First-principles data

When the reaction HfCl4 → HfCl3* + Cl* at a full inhibitor layer of aniline (bound by aniline → C6H6N* + H*; 1.4 per nm²), less one molecule per cell, on dehydrated a-SiO₂ (1.4 free OH nm⁻², strained and exposed Si) (1.45 nm² cell, gas at 10 Pa) is calculated with transition-state theory on ωB97M-V//r2SCAN+rVV10 (remark: not checked against measurements; one patch of a glass that a learned potential made; the slab has a lower form; with estimated vibrations), the activation energy for reaction out of the adsorbed state from the Arrhenius equation at 250 °C is 0.49 eV, the common logarithm of the forward reaction rate coefficient (per second, from the adsorbed state) at 250 °C is 8.4, the decadic logarithm of the reverse reaction rate constant, k in s⁻¹, at 250 °C is -10.1 and the log10 of the probability of reaction per gas-surface collision at 250 °C is 0.0.